Simulation summary

SrSiAs2 [C2/c] / HSE / computed band gap E_g 1.43 eV